| Formula | System | Functional | Remark | Initial-state O 1s core-level binding energy shift relative to the O average in the defect-free film [eV] | Initial-state O 1s core-level binding energy shift relative to the same atom in the defect-free structure [eV] |
|---|---|---|---|---|---|
| amorphous Ga-Zn-O with Ga:Zn = 1:5 | O atom (bonded to 2 Ga and 2 Zn; 3.13 Å from the defect) at interstitial H (charge -1; as H on metal; nearest metals Zn at 1.6 Å, Ga at 2.6 Å, Zn at 2.7 Å, Zn at 3.0 Å and Ga at 3.0 Å) | r2SCAN | not checked against measurements; a learned potential made the glass; usually not the lowest form at this charge; includes a lasting rearrangement of the glass; without the cell's charged background, about 0.2 eV higher per unit of positive charge; with the core hole its sign may differ | 0.30 | 0.02 |
| amorphous In-Ga-O with In:Ga = 3:1 | O atom (bonded to 3 In and 1 Ga; 3.09 Å from the defect) at an O vacancy holding one H (charge +1; as H on metal; the missing O was bonded to 3 In and 1 Ga; nearest metals In at 2.1 Å, In at 2.1 Å, Ga at 2.4 Å, In at 2.6 Å and In at 3.6 Å) | r2SCAN | not checked against measurements; a learned potential made the glass; without the cell's charged background, about 0.2 eV higher per unit of positive charge; with the core hole its sign may differ | 0.53 | -0.03 |
| amorphous Ga-Zn-O with Ga:Zn = 1:1 | O atom (bonded to 2 Ga and 1 Zn; 3.30 Å from the defect) at interstitial H (charge -1; as H on metal; nearest metals Ga at 1.6 Å, Ga at 2.5 Å, Zn at 2.7 Å, Ga at 2.8 Å and Zn at 3.0 Å) | r2SCAN | not checked against measurements; a learned potential made the glass; usually not the lowest form at this charge; includes a lasting rearrangement of the glass; without the cell's charged background, about 0.2 eV higher per unit of positive charge; with the core hole its sign may differ | -0.17 | -0.12 |
| amorphous In-Zn-O with In:Zn = 5:1 | O atom (bonded to 4 In; 2.98 Å from the defect) at an O vacancy holding two H (charge +2; as one H on metal and a hydroxyl; the missing O was bonded to 2 In and 1 Zn; nearest metals Zn at 1.9 Å, In at 2.3 Å, In at 2.5 Å, Zn at 2.7 Å and In at 3.4 Å) | r2SCAN | not checked against measurements; a learned potential made the glass; without the cell's charged background, about 0.2 eV higher per unit of positive charge; with the core hole its sign may differ | 0.16 | -0.08 |
| amorphous Ga-Zn-O with Ga:Zn = 5:1 | O atom (bonded to 3 Ga; to 2 Ga and 1 Zn without the defect; 3.23 Å from the defect) at interstitial H (charge -1; as a hydroxyl; nearest metals Ga at 2.4 Å, Ga at 2.5 Å, Ga at 2.5 Å, Ga at 2.6 Å and Zn at 2.6 Å) | r2SCAN | not checked against measurements; a learned potential made the glass; metals trap two of the electrons; includes a lasting rearrangement of the glass; without the cell's charged background, about 0.2 eV higher per unit of positive charge; with the core hole its sign may differ | -0.16 | -0.07 |
| amorphous Ga-Zn-O with Ga:Zn = 2:1 | O atom (bonded to 3 Ga; 2.62 Å from the defect) at an O vacancy holding one H (charge -1; as H on metal; the missing O was bonded to 2 Ga and 1 Zn; nearest metals Ga at 1.6 Å, Zn at 1.8 Å, Ga at 3.1 Å, Zn at 3.4 Å and Ga at 3.5 Å) | r2SCAN | not checked against measurements; a learned potential made the glass; metals trap two of the electrons; without the cell's charged background, about 0.2 eV higher per unit of positive charge; with the core hole its sign may differ | -0.14 | -0.05 |
| amorphous In-Zn-O with In:Zn = 2:1 | O atom (bonded to 3 In and 1 Zn; 3.46 Å from the defect) at interstitial H (charge +1; as a hydroxyl; nearest metals Zn at 2.3 Å, In at 2.6 Å, In at 2.7 Å, In at 2.7 Å and In at 2.8 Å) | r2SCAN | not checked against measurements; a learned potential made the glass; the structure isn't a minimum in HSE06; without the cell's charged background, about 0.2 eV higher per unit of positive charge; with the core hole its sign may differ | -0.10 | 0.17 |
| amorphous In-Ga-O with In:Ga = 1:1 | O atom (bonded to 1 In and 2 Ga; 3.19 Å from the defect) at an O vacancy holding two H (charge +2; as one H on metal and a hydroxyl; the missing O was bonded to 2 In and 2 Ga; nearest metals Ga at 2.0 Å, In at 2.3 Å, Ga at 2.3 Å, In at 3.0 Å and In at 3.3 Å) | r2SCAN | not checked against measurements; a learned potential made the glass; without the cell's charged background, about 0.2 eV higher per unit of positive charge; with the core hole its sign may differ | 0.57 | 0.49 |
| amorphous In-Ga-O with In:Ga = 2:1 | O atom (bonded to 2 In and 1 Ga; 2.65 Å from the defect) at interstitial H (charge -1; as H on metal; nearest metals Ga at 1.5 Å, In at 2.5 Å, Ga at 2.6 Å, Ga at 3.1 Å and In at 3.4 Å) | r2SCAN | not checked against measurements; a learned potential made the glass; usually not the lowest form at this charge; includes a lasting rearrangement of the glass; without the cell's charged background, about 0.2 eV higher per unit of positive charge; with the core hole its sign may differ | -0.13 | 0.18 |
| amorphous phase of In-Ga-Zn-O with 10:1:1 cation stoichiometry | O atom (bonded to 3 In and 1 Zn; 3.37 Å from the defect) at an O vacancy holding one H (charge +1; as H on metal; the missing O was bonded to 4 In; nearest metals In at 2.0 Å, In at 2.5 Å, In at 2.6 Å, In at 3.4 Å and In at 4.2 Å) | r2SCAN | not checked against measurements; a learned potential made the glass; without the cell's charged background, about 0.2 eV higher per unit of positive charge; with the core hole its sign may differ | 0.68 | 0.12 |
| amorphous In-Ga-Zn oxide (In:Ga:Zn = 1:1:2) | O atom (bonded to 2 Ga and 1 Zn; 3.44 Å from the defect) at interstitial H (charge -1; as H on metal; nearest metals Zn at 1.6 Å, Zn at 1.9 Å, Ga at 2.5 Å, Zn at 2.6 Å and Ga at 3.0 Å) | r2SCAN | not checked against measurements; a learned potential made the glass; usually not the lowest form at this charge; without the cell's charged background, about 0.2 eV higher per unit of positive charge; with the core hole its sign may differ | -0.04 | -0.05 |
| amorphous phase of In-Ga-Zn-O with 3:1:1 cation stoichiometry | O atom (bonded to 3 In and 1 Zn; 3.06 Å from the defect) at an O vacancy holding two H (charge +2; as one H on metal and a hydroxyl; the missing O was bonded to 3 In and 1 Zn; nearest metals In at 2.1 Å, In at 2.2 Å, Zn at 2.7 Å, In at 2.7 Å and Zn at 2.9 Å) | r2SCAN | not checked against measurements; a learned potential made the glass; without the cell's charged background, about 0.2 eV higher per unit of positive charge; with the core hole its sign may differ | 0.10 | -0.06 |
| amorphous In-Zn-O with In:Zn = 1:2 | O atom (bonded to 2 In and 1 Zn; 3.33 Å from the defect) at interstitial H (charge -1; as a hydroxyl; nearest metals Zn at 2.5 Å, Zn at 2.6 Å, Zn at 2.7 Å, Zn at 2.8 Å and Zn at 2.9 Å) | r2SCAN | not checked against measurements; a learned potential made the glass; it may ionize in a larger cell; metals trap two of the electrons, and in HSE06 such forms are almost never as stable as charge +1; includes a lasting rearrangement of the glass; without the cell's charged background, about 0.2 eV higher per unit of positive charge; with the core hole its sign may differ | -0.41 | -0.25 |
| amorphous phase of In-Ga-Zn-O with 3:2:1 cation stoichiometry | O atom (bonded to 2 In and 1 Ga; 3.62 Å from the defect) at an O vacancy (charge 0; the missing O was bonded to 3 In; nearest metals In at 1.9 Å, In at 1.9 Å, In at 2.5 Å, In at 3.0 Å and Ga at 3.4 Å) | r2SCAN | not checked against measurements; a learned potential made the glass; with the core hole its sign may differ | -0.14 | -0.18 |
| amorphous phase of In-Ga-Zn-O with 1:4:1 cation stoichiometry | O atom (bonded to 1 In, 1 Ga and 1 Zn; 2.82 Å from the defect) at an O vacancy holding one H (charge +1; as H on metal; the missing O was bonded to 1 In and 2 Ga; nearest metals Ga at 2.1 Å, In at 2.5 Å, Ga at 2.6 Å, Ga at 3.2 Å and Ga at 3.4 Å) | r2SCAN | not checked against measurements; a learned potential made the glass; without the cell's charged background, about 0.2 eV higher per unit of positive charge; with the core hole its sign may differ | -0.39 | 0.14 |
| amorphous In-Zn-O with In:Zn = 1:5 | O atom (bonded to 2 In and 2 Zn; 3.03 Å from the defect) at interstitial H (charge -1; as a hydroxyl; nearest metals Zn at 2.3 Å, Zn at 2.3 Å, Zn at 2.5 Å, Zn at 2.5 Å and In at 2.6 Å) | r2SCAN | not checked against measurements; a learned potential made the glass; it may ionize in a larger cell; metals trap two of the electrons, and in HSE06 such forms are almost never as stable as charge +1; without the cell's charged background, about 0.2 eV higher per unit of positive charge; with the core hole its sign may differ | 0.38 | 0.13 |
| amorphous form of Ga2O3 | O atom (bonded to 3 Ga; 3.02 Å from the defect) at interstitial H (charge -1; as H on metal; nearest metals Ga at 1.6 Å, Ga at 1.8 Å, Ga at 3.3 Å, Ga at 3.3 Å and Ga at 3.4 Å) | r2SCAN | not checked against measurements; a learned potential made the glass; usually not the lowest form at this charge; without the cell's charged background, about 0.2 eV higher per unit of positive charge; with the core hole its sign may differ | -0.01 | 0.07 |
| amorphous phase of In-Ga-Zn-O with 1:2:1 cation stoichiometry | O atom (bonded to 2 Ga and 1 Zn; 3.01 Å from the defect) at an O vacancy holding two H (charge +2; as one H on metal and a hydroxyl; the missing O was bonded to 1 In, 1 Ga and 1 Zn; nearest metals Zn at 1.9 Å, Ga at 2.1 Å, In at 2.9 Å, Ga at 3.3 Å and Ga at 3.3 Å) | r2SCAN | not checked against measurements; a learned potential made the glass; without the cell's charged background, about 0.2 eV higher per unit of positive charge; with the core hole its sign may differ | 0.26 | 0.10 |
| amorphous In-Zn-O with In:Zn = 1:3 | O atom (bonded to 1 In and 3 Zn; 2.91 Å from the defect) (the lower in shift of 2 such) at an O vacancy holding two H (charge 0; as two H on metals; the missing O was bonded to 4 Zn; nearest metals Zn at 1.7 Å, Zn at 2.0 Å, Zn at 2.5 Å, Zn at 3.1 Å and Zn at 3.4 Å) | r2SCAN | not checked against measurements; a learned potential made the glass; includes a lasting rearrangement of the glass; with the core hole its sign may differ | 0.03 | 0.03 |
| amorphous phase of In-Ga-Zn-O with 1:3:6 cation stoichiometry | O atom (bonded to 1 In, 1 Ga and 2 Zn; 3.36 Å from the defect) at interstitial H (charge -1; as a hydroxyl; nearest metals Zn at 2.3 Å, Zn at 2.4 Å, Ga at 2.6 Å, Zn at 2.6 Å and In at 3.0 Å) | r2SCAN | not checked against measurements; a learned potential made the glass; metals trap two of the electrons, and in HSE06 such forms are almost never as stable as charge +1; includes a lasting rearrangement of the glass; without the cell's charged background, about 0.2 eV higher per unit of positive charge; with the core hole its sign may differ | -0.42 | -0.57 |
| amorphous phase of In-Ga-Zn-O with 5:1:3 cation stoichiometry | O atom (bonded to 3 In and 1 Zn; 3.92 Å from the defect) at an O vacancy with one H 2.4 Å away (charge -1; as H on metal; the missing O was bonded to 2 In, 1 Ga and 1 Zn; the metals nearest to the vacant site are In at 1.5 Å, In at 1.8 Å, Zn at 2.6 Å, Ga at 2.9 Å and Zn at 3.7 Å) | r2SCAN | not checked against measurements; a learned potential made the glass; it may ionize in a larger cell; metals trap two of the electrons, and in HSE06 such forms are almost never as stable as charge +1; without the cell's charged background, about 0.2 eV higher per unit of positive charge; with the core hole its sign may differ | -0.18 | 0.01 |
| amorphous phase of In-Ga-Zn-O with 1:3:2 cation stoichiometry | O atom (bonded to 2 Ga and 1 Zn; 3.87 Å from the defect) at an O vacancy (charge 0; the missing O was bonded to 2 Ga and 1 Zn; nearest metals Ga at 1.5 Å, Ga at 1.6 Å, Zn at 1.9 Å, Ga at 3.5 Å and Zn at 3.5 Å) | r2SCAN | not checked against measurements; a learned potential made the glass; with the core hole its sign may differ | -0.08 | -0.03 |
| amorphous phase of In-Ga-Zn-O with 2:3:1 cation stoichiometry | O atom (bonded to 2 In, 1 Ga and 1 Zn; 3.31 Å from the defect) at interstitial H (charge +1; as a hydroxyl; nearest metals Ga at 2.4 Å, Ga at 2.7 Å, Ga at 2.7 Å, Ga at 3.4 Å and In at 3.5 Å) | r2SCAN | not checked against measurements; a learned potential made the glass; without the cell's charged background, about 0.2 eV higher per unit of positive charge; with the core hole its sign may differ | 0.04 | 0.13 |
| amorphous InGaZnO4 | O atom (bonded to 2 In, 1 Ga and 1 Zn; 3.42 Å from the defect) at an O vacancy with one H 3.4 Å away (charge -1; as H on metal; the missing O was bonded to 3 In and 1 Ga; the metals nearest to the vacant site are Ga at 1.5 Å, Zn at 1.9 Å, Ga at 2.2 Å, Zn at 3.2 Å and Ga at 3.3 Å) | r2SCAN | not checked against measurements; a learned potential made the glass; metals trap two of the electrons, and in HSE06 such forms are almost never as stable as charge +1; without the cell's charged background, about 0.2 eV higher per unit of positive charge; with the core hole its sign may differ | -0.55 | -0.12 |
| amorphous phase of In-Ga-Zn-O with 2:1:3 cation stoichiometry | O atom (bonded to 1 Ga and 4 Zn; 2.72 Å from the defect) at an O vacancy holding one H (charge +1; as H on metal; the missing O was bonded to 1 In, 1 Ga and 2 Zn; nearest metals Zn at 1.8 Å, Zn at 1.9 Å, In at 2.2 Å, Ga at 2.3 Å and Zn at 3.4 Å) | r2SCAN | not checked against measurements; a learned potential made the glass; without the cell's charged background, about 0.2 eV higher per unit of positive charge; with the core hole its sign may differ | -0.01 | 0.13 |
| amorphous In-Ga-Zn oxide (In:Ga:Zn = 3:1:2) | O atom (bonded to 3 In and 1 Zn; 3.83 Å from the defect) at an O vacancy holding one H (charge -1; as H on metal; the missing O was bonded to 1 In and 2 Zn; nearest metals Zn at 1.8 Å, Zn at 2.0 Å, In at 2.1 Å, In at 3.3 Å and Ga at 3.4 Å) | r2SCAN | not checked against measurements; a learned potential made the glass; it may ionize in a larger cell; metals trap two of the electrons, and in HSE06 such forms are almost never as stable as charge +1; without the cell's charged background, about 0.2 eV higher per unit of positive charge; with the core hole its sign may differ | -0.41 | -0.02 |
| amorphous phase of In-Ga-Zn-O with 2:1:2 cation stoichiometry | O atom (bonded to 3 In and 1 Zn; 2.88 Å from the defect) at an O vacancy holding one H (charge -1; as H on metal; the missing O was bonded to 3 In and 1 Ga; nearest metals Ga at 1.8 Å, In at 2.2 Å, In at 2.4 Å, In at 2.5 Å and Ga at 3.4 Å) | r2SCAN | not checked against measurements; a learned potential made the glass; it may ionize in a larger cell; metals trap two of the electrons, and in HSE06 such forms are almost never as stable as charge +1; without the cell's charged background, about 0.2 eV higher per unit of positive charge; with the core hole its sign may differ | -0.11 | -0.23 |
| amorphous Ga-Zn-O with Ga:Zn = 1:2 | O atom (neighbours Ga at 1.88 Å (which has 4 O), Ga at 1.88 Å (4 O), Zn at 2.04 Å (3 O); 3.13 Å from the defect) at an O vacancy with one H 2.4 Å away (charge -1; as H on metal; the missing O was bonded to 1 Ga and 3 Zn; the metals nearest to the vacant site are Zn at 1.6 Å, Ga at 1.8 Å, Zn at 2.0 Å, Zn at 2.5 Å and Zn at 3.5 Å) | r2SCAN | not checked against measurements; a learned potential made the glass; metals trap two of the electrons, and in HSE06 such forms are almost never as stable as charge +1; without the cell's charged background, about 0.2 eV higher per unit of positive charge; with the core hole its sign may differ | -0.09 | -0.27 |